Simulation summary

monoclinic Ag4Ni2F9 (space group C2/c, #15) by r²SCAN+U -> total magnetic moment per atom 0.20 μB/atom
trigonal Ba3ScRu2O9 (space group P-3m1, #164) by r2SCAN meta-GGA -> total magnetic moment per atom 0.00 μB/atom
monoclinic Y7Fe4C9 (space group C2/m, #12) by r2SCAN meta-GGA -> total magnetic moment per atom 0.00 μB/atom
monoclinic Na3Fe2O6 (space group C2, #5) by r²SCAN+U -> total magnetic moment per atom 0.00 μB/atom
monoclinic Cu2VO3(AsO4) (space group Cm, #8) by r²SCAN+U -> total magnetic moment per atom 0.00 μB/atom
rhombohedral Li4Pu3ZrSe8 (space group R-3m, #166) by r2SCAN meta-GGA -> total magnetic moment per atom 1.00 μB/atom
monoclinic Na3Cd2USe6 (space group C2/m, #12) by r²SCAN+rVV10 -> total magnetic moment per atom 0.00 μB/atom
FeCo2InN (space group P4/mmm) by r2SCAN meta-GGA -> total magnetic moment per atom 0.87 μB/atom